At the MACE-MPA-0 (machine-learned potential) level, Ga₄B₂As₃Sb₃ (No. 156) shows an E_f of 0.15 eV per atom.